Simulation summary

Task: estimate the DFT (r2SCAN) result for a Zn atom (bonded to 4 O; 2.88 Å from the defect) at an O vacancy holding one H (charge -1; as H on metal; the missing O was bonded to 2 In and 2 Zn; nearest metals Zn at 1.9 Å, In at 2.1 Å, Zn at 2.4 Å, In at 2.5 Å and Zn at 2.9 Å) in amorphous InZnO_x (In/Zn = 1/2) (remark: not checked against measurements; a learned potential made the glass; it may ionize in a larger cell; metals trap two of the electrons, and in HSE06 such forms are almost never as stable as charge +1; includes a lasting rearrangement of the glass; without the cell's charged background, about 0.2 eV higher per unit of positive charge; with the core hole its sign may differ).
Answer: Zn 1s binding energy shift in the initial-state approximation, relative to the Zn mean in the pristine film -0.12 eV and initial-state Zn 1s core-level binding energy shift relative to the same atom in the defect-free structure 0.14 eV

Task: estimate the DFT (r2SCAN) result for a Zn atom (bonded to 5 O; 2.53 Å from the defect) at interstitial H (charge -1; as a hydroxyl; nearest metals In at 2.3 Å, In at 2.5 Å, Zn at 2.5 Å, Zn at 2.6 Å and Zn at 2.7 Å) in amorphous indium gallium zinc oxide with an atomic ratio of In:Ga:Zn = 2:1:3 (remark: not checked against measurements; a learned potential made the glass; metals trap two of the electrons, and in HSE06 such forms are almost never as stable as charge +1; without the cell's charged background, about 0.2 eV higher per unit of positive charge; with the core hole its sign may differ).
Answer: Zn 1s binding energy shift in the initial-state approximation, relative to the Zn mean in the pristine film -0.23 eV and initial-state Zn 1s core-level binding energy shift relative to the same atom in the defect-free structure -0.02 eV

Q: What does DFT (r2SCAN) give for a Zn atom (bonded to 4 O; 3.79 Å from the defect) at an O vacancy with one H 4.2 Å away (charge -1; as H on metal; the missing O was bonded to 2 In and 2 Ga; the metals nearest to the vacant site are In at 1.6 Å, Zn at 1.8 Å, Ga at 1.9 Å, Ga at 3.1 Å and Ga at 3.6 Å) in amorphous indium gallium zinc oxide with an atomic ratio of In:Ga:Zn = 2:3:1 (remark: not checked against measurements; a learned potential made the glass; it may ionize in a larger cell; metals trap two of the electrons, and in HSE06 such forms are almost never as stable as charge +1; without the cell's charged background, about 0.2 eV higher per unit of positive charge; with the core hole its sign may differ)?
A: The Zn 1s binding energy shift in the initial-state approximation, relative to the Zn mean in the pristine film is 0.16 eV and the initial-state Zn 1s core-level binding energy shift relative to the same atom in the defect-free structure is 0.07 eV.

Q: What does DFT (r2SCAN) give for a Zn atom (bonded to 5 O; 3.53 Å from the defect) at an O vacancy with one H 3.4 Å away (charge -1; as H on metal; the missing O was bonded to 3 In and 1 Ga; the metals nearest to the vacant site are Ga at 1.5 Å, Zn at 1.9 Å, Ga at 2.2 Å, Zn at 3.2 Å and Ga at 3.3 Å) in InGaZnO4 with an amorphous structure (remark: not checked against measurements; a learned potential made the glass; metals trap two of the electrons, and in HSE06 such forms are almost never as stable as charge +1; without the cell's charged background, about 0.2 eV higher per unit of positive charge; with the core hole its sign may differ)?
A: The Zn 1s binding energy shift in the initial-state approximation, relative to the Zn mean in the pristine film is -0.06 eV and the initial-state Zn 1s core-level binding energy shift relative to the same atom in the defect-free structure is 0.02 eV.